[PBEsol on HSE06 geometries] c-BN, N interstitial, charge 0, spin 1/2, about D2 symmetry, nucleus: B with 4 N at 1.53 to 1.57 Å, 3.58 Å from the atom with the most spin, mean of 4 alike: isotropic ¹¹B hyperfine coupling a = 7.39 MHz, axial ¹¹B hyperfine coupling b (A∥ = a + 2b) = 1.22 MHz, quadrupole coupling eQVzz/h of ¹¹B = 0.19 MHz, net spin on the atom (in its Voronoi cell) = 0.009 electrons